First-principles data

When InGaAl₂O₆ (R3, no. 146) is calculated with GGA-PBE, the cell volume per atom is 10.1 A^3/atom.